First-principles data

Formula & Symmetry & Method & Result \\
\hline
Zr2Rh3Si4 & Cmce & r2SCAN & plasma frequency 3.15 eV; rms Fermi velocity 4.22 ×10⁵ m/s; resistivity times mean free path 23.5 ×10⁻¹⁶ Ω m²; lowest plasma frequency 2.59 eV; highest plasma frequency 3.83 eV; resistivity times mean free path along best axis 17.7 ×10⁻¹⁶ Ω m² \\
Mg3Au4Zn2 & C2/m & r2SCAN & elastic constant (C46) -9.9 GPa \\